Zr (space group R-3m) / r2SCAN / plasma frequency: 4.29 eV / rms Fermi velocity: 4.03 ×10⁵ m/s / resistivity times mean free path: 11.7 ×10⁻¹⁶ Ω m² / lowest plasma frequency: 3.76 eV / highest plasma frequency: 4.54 eV / resistivity times mean free path along best axis: 10.8 ×10⁻¹⁶ Ω m²
tetragonal LiY(BH$_{4}$)$_{4}$ (space group P-42m) / r2SCAN+rVV10 / electrons per atom (filled shells, Y 4d): 1.6 / band centre from the valence band top (filled shells, Y 4d): -2.16 eV / electrons per atom (filled shells, B 2p): 2.7 / band centre from the valence band top (filled shells, B 2p): -1.13 eV / electrons per atom (filled shells, H 1s): 1.0 / band centre from the valence band top (filled shells, H 1s): -2.29 eV